With PET-OMat-S+D3(BJ) (machine-learned potential), we obtain for LiNbRuGe (F-43m) (remark: without LO-TO splitting) a top optical phonon of 441 cm⁻¹.
Calculations on SnZn3Se3Te (#160) with MACE-MPA-0 (machine-learned potential) (remark: without LO-TO splitting) yield a top optical phonon of 215 cm⁻¹.
With MACE-MPA-0 (machine-learned potential), we obtain for Zr2MoSi2 (#12) (remark: without LO-TO splitting) a top optical phonon of 472 cm⁻¹.
Calculations on Mn2IrNi3Ga2 (P-4m2) with PET-OMat-S (machine-learned potential) (remark: without LO-TO splitting) yield a top optical phonon of 260 cm⁻¹.
Calculations on CoTeCl (#11) with rev-vdW-DF2 (remark: without LO-TO splitting) yield a top optical phonon of 277 cm⁻¹.
Calculations on CrCo2Ni9 (#123) with MACE-MPA-0 (machine-learned potential) (remark: without LO-TO splitting) yield a top optical phonon of 260 cm⁻¹.
With PET-OMat-S (machine-learned potential), we obtain for ZrTi2Nb6 (#12) (remark: without LO-TO splitting) a top optical phonon of 184 cm⁻¹.
Calculations on Hf3PdNi2 (P4/mmm) with PBEsol (remark: without LO-TO splitting) yield a top optical phonon of 150 cm⁻¹.
Calculations on NbMnCoPt (Pmmm) with r2SCAN (remark: doubtful; without LO-TO splitting) yield a top optical phonon of 266 cm⁻¹.
With PET-OMat-S (machine-learned potential), we obtain for PbSnCdTe3 (#44) (remark: without LO-TO splitting) a top optical phonon of 109 cm⁻¹.
With HSE06, we obtain for TiRhAuSn (#216) (remark: without LO-TO splitting) a top optical phonon of 184 cm⁻¹.
Calculations on V7Ru (#229) with PBEsol (remark: without LO-TO splitting) yield a top optical phonon of 300 cm⁻¹.